First-principles data

Ta2AuAl3 (P63/mmc), (20-21) surface
functional: the study of adsorption in HSE06+D4 (starting from r²SCAN's structures)
E_ads of COOH (HSE06+D4): -2.64 eV
E_ads(COOH) − E_ads(HCOO) (HSE06+D4): 1.18 eV
E_ads of HCOO (HSE06+D4): -3.82 eV